DFT results

[a collision-limit estimate on ωB97M(2)//PBE0-D3(BJ)] gas-phase reaction Ba(dmap)2 → Ba(dmap) + dmap, dmap: 1-dimethylamino-2-propoxo (remark: not checked against measurements): log10 of an upper bound on the high-pressure rate constant in s⁻¹ (200 °C) = -26.3, log10 of an upper bound on the high-pressure rate constant in s⁻¹ (300 °C) = -18.0, log10 of an upper bound on the high-pressure rate constant in s⁻¹ (400 °C) = -12.1
[RPBE//rev-vdW-DF2] conversion of adsorbed MoHO2Br and adsorbed hydrogen into adsorbed MoO2Br and adsorbed H2 on Mo(110): activation barrier from the separately adsorbed reactants = 1.12 eV
[r2SCAN-D4//ωB97X-D3(BJ)] gas-phase dissociative electron attachment e⁻ + ZrMeF2 → ZrMeF + F⁻ (remark: not checked against measurements; a ground state's spin is unsure): thermochemical threshold energy at 0 K = 3.63 eV
[r2SCAN+rVV10] SiMe3(NHSiMe3) adsorbed on Si0.5Ge0.5(100)-(2×1), with one H on each dimer atom, adsorbed without dissociation, 0.82/nm² (remark: one random arrangement of the alloy): deformation energy of the surface = 0.00 eV, deformation energy of the adsorbate = 0.01 eV, interaction energy of the deformed adsorbate and surface = -0.50 eV, nonlocal dispersion term of the adsorption energy = -0.40 eV
[DFT-HSE06] alpha-quartz silicon dioxide [P3_221], Y substituting for Si, charge 0, spin 1/2, about C1 symmetry, nucleus: O with 2 Si at 1.60 to 1.61 Å, 2.6 Å from the atom with the most spin: isotropic ¹⁷O hyperfine coupling a = -2.29 MHz, axial ¹⁷O hyperfine coupling b (A∥ = a + 2b) = -8.81 MHz, quadrupole coupling eQVzz/h of ¹⁷O = -5.25 MHz, field-gradient asymmetry η = 0.45, net spin on the atom (in its Voronoi cell) = 0.045 electrons, net s spin on the atom (in its PAW sphere) = 0.001 electrons
[PBEsol on r2SCAN+rVV10 geometries] (100)-oriented TiO2/SnO2 superlattice in the rutile structure, Pc phase at zero stress, repeating sequence of 2 and 2 cation layers, referred to the undistorted rutile axes (remark: not checked against measurements): mean Born effective charge of Ti along a = 4.77 e, mean Born effective charge of Ti along b = 5.74 e, mean Born effective charge of Ti along c = 6.81 e, mean Born effective charge of Sn along a = 5.08 e, mean Born effective charge of Sn along b = 4.50 e, mean Born effective charge of Sn along c = 4.40 e
[HSE06 (relaxed in HSE06)] oxygen vacancy in amorphous indium–gallium–zinc oxide (In:Ga:Zn atomic ratio 5:1:3), EF − E_CBM = 0, Δμ = 0 with respect to ½O2 (remark: a learned potential made the glass; not checked against measurements): standard deviation over samples of the lowest formation energy plus long-range migration barrier (charge +2) = 0.28 eV
[r2SCAN+rVV10//rev-vdW-DF2] CH2CCCCH2* ⟶ CH2CC* + CH2C* dissociation on the mixed Ru/Si-terminated (110) facet of RuSi (CsCl type) (remark: not checked against measurements): reaction energy (each species adsorbed separately) = -0.19 eV
[r2SCAN with HSE06 band edges] rhombohedral yttrium oxyfluoride [R-3m], C substituting for O, growth conditions chosen to minimise the dopant's formation energy, chemical potentials of -0.14 eV (C) and -5.94 eV (O) referenced to the elements (remark: an unsure finite-size correction; not checked against measurements): formation energy with Fermi level at valence band top (charge +6) = -12.00 eV, formation energy with Fermi level at valence band top (charge +4) = -8.07 eV
[transition-state theory on HSE06-D3(BJ)//r2SCAN+rVV10] Br-covered Si(111) with one adatom bound to each topmost Si, etch step (*Si)3SiBr + H2O(g) → (*Si)2SiBr(OH) + *SiH (H2O breaking the Si-Si back bond), 1.15 nm² supercell (remark: r2SCAN+rVV10 missed its lab check on barriers; a higher saddle may lie on the way): log10 of the rate of crossing the barrier in s⁻¹ (from the gas at 1 Torr, per free site, 25 °C) = -43.8, log10 of the rate of crossing the barrier in s⁻¹ (from the gas at 1 Torr, per free site, 250 °C) = -24.3, log10 of the rate of crossing the barrier in s⁻¹ (from the gas at 1 Torr, per free site, 600 °C) = -13.7
[RPBE//rev-vdW-DF2] CH4 adsorbed on the CH3-precovered (5.3 nm⁻²), Al/Ni-terminated NiAl(110) surface, 0.94 nm² surface supercell (remark: the same calculation in rev-vdW-DF2 missed its lab check on clean surfaces): adsorption energy (negative if bound) = 0.07 eV, change in adsorption energy from the clean surface (positive if weaker) = 0.02 eV
[HSE06 ΔSCF on r2SCAN geometries] rutile stannic oxide, defect pair of a H interstitial defect and a Sn monovacancy, charge -3, atom: O with 2 Sn at 1.93 to 1.95 Å, 2.2 Å from the defect (remark: such values missed their lab check): core-level O 1s binding-energy shift (relative to the perfect crystal) = -2.65 eV
[r2SCAN-D4/SMD//B3LYP-D4 with 12 explicit outer waters] aqueous-phase ligand substitution step [Ni(H2O)6]²⁺ + C3H3NS ⇄ [Ni(C3H3NS)(H2O)5]²⁺ + H2O, ligand, in any protonation state: thiazole (remark: the same calculation in ωB97M-V/SMD missed its lab check; the method's mean absolute error on like measurements is 1.9 log units): log10 of the binding constant at 25 °C = 5.4
[DD-r2SCAN] ferroelectric orthorhombic hafnia, defect pair of Ti substituting for Hf and N substituting for O, ground-state structure at each charge state q (remark: not checked against measurements): relaxation volume (charge +1, Fermi level at the valence band top) = -1.3 Å³, relaxation volume (charge +1, Fermi level at the conduction band bottom) = 0.5 Å³, slope of the formation energy with tensile biaxial strain in the (001) plane (charge +1, Fermi level at the valence band top) = 75 meV/%, slope of the formation energy with tensile strain under uniaxial stress along [100] (charge +1, Fermi level at the valence band top) = 53 meV/%
[DFT-r2SCAN] amorphous ternary oxide containing indium and gallium in a mole ratio of 1 to 5, O atom (bonded to 3 Ga at 1.84 to 1.98 Å) (the 2nd highest in coupling of 4 such), pristine, quenched model 1 (remark: such values missed their lab check; a learned potential made the glass): quadrupole coupling C_Q of ¹⁷O = 6.14 MHz, field-gradient asymmetry η = 0.28
[r2SCAN with HSE06 band edges] tetragonal BTO, Co substituting for Ti (remark: the perfect host is probably unstable at 0 K; a charge may not be stable; the carriers may be the host's own; this method missed its lab check): highest stable charge = 3 e
[DFT-r2SCAN] amorphous form of InGaZnO4, O atom (bonded to 2 In and 1 Ga; 3.80 Å from the defect) at an O vacancy (charge 0; the missing O was bonded to 2 In and 1 Zn; nearest metals In at 1.7 Å, In at 2.0 Å, Zn at 2.6 Å, Ga at 3.4 Å and Ga at 3.7 Å) (remark: not checked against measurements; a learned potential made the glass; with the core hole its sign may differ): initial-state O 1s binding-energy shift (relative to its element's mean in the defect-free film) = -0.52 eV, initial-state O 1s binding-energy shift (relative to the same atom without the defect) = -0.02 eV
[ωB97X-D3(BJ)] gaseous Ta(NEt)F3⁺, doublet, cation of: (ethylimido)trifluorotantalum: zero-point energy = 2.044 eV
[LAK on r2SCAN geometries] amorphous In-Ga oxide (In:Ga = 2:1), O atom (bonded to 3 In; 3.95 Å from the defect) at interstitial H (charge -1; as H on metal; nearest metals Ga at 1.5 Å, Ga at 2.6 Å, Ga at 2.9 Å, In at 2.9 Å and In at 3.3 Å) (remark: such values missed their lab check; a learned potential made the glass; usually not the lowest form at this charge; includes a lasting rearrangement of the glass): quadrupole coupling C_Q of ¹⁷O = 4.66 MHz
[r2SCAN-D4//ωB97X-D3(BJ)] the gas-phase dissociative ionization e⁻ + CF3CF2CHF2 → CHF2CF2⁺ + CF3 + 2 e⁻, parent molecule: 1,1,1,2,2,3,3-heptafluoropropane: thermochemical threshold energy at 0 K = 12.61 eV
[ωB97M(2)//PBE0-D3(BJ)] gas-phase reaction Li(NEt2) → LiH + EtN=CHMe (remark: not checked against measurements; the saddle lies below the separated products): activation enthalpy at 298 K (one step) = 89.1 kJ/mol
[PBEsol on r2SCAN+rVV10 geometries] 180° domain wall parallel to (10-10) in Al0.750Sc0.250N (wurtzite, P6_3mc), IDB* zigzag wall, one random alloy configuration, 216-site supercell (remark: not checked against measurements): wall energy = 157 mJ/m², mean barrier for the wall to move one step, held flat = 347 mJ/m²
[r2SCAN+rVV10//rev-vdW-DF2] reaction Al(N(CH3)2)2(acac)* → Al(N(CH3)2)(acac)* + N(CH3)2* on Al-terminated θ-CuAl2(001), acac: acetylacetonate (remark: the same calculation in rev-vdW-DF2 missed its lab check): activation barrier from the adsorbed reactant = 1.40 eV, energy of the transition state relative to the gas-phase reactant = -1.62 eV
[HSE06 on r2SCAN geometries] amorphous Ga-Zn oxide (Ga:Zn = 1:2), O atom (bonded to 1 Ga and 2 Zn; 2.81 Å from the defect) at interstitial H (charge -1; as H on metal; nearest metals Zn at 1.7 Å, Zn at 1.7 Å, Zn at 2.6 Å, Ga at 2.6 Å and Zn at 3.4 Å) (remark: such values missed their lab check; a learned potential made the glass; usually not the lowest form at this charge; the sign means little, as η is near 1): quadrupole coupling C_Q of ¹⁷O = -3.50 MHz